Calculated properties

Hf2B2O7 [Pnma] / HSE06 / theoretical least direct gap 6.60 eV